Calculated properties

W replacing Ga near the interface of an amorphous Al2O3 layer on amorphous InGaZnO4, 0.6 Å into the amorphous InGaZnO4 from interface 2, at a site bonded to 5 O, Fermi level at the VBM of amorphous InGaZnO4, against bcc W and α-Ga / HISS (remark: one site in one model; not converged with the cell's size; an unsure charge correction; a hybrid's energy for a metal is a doubtful reference; not checked against measurements) / formation energy, charge state +3 -9.72 eV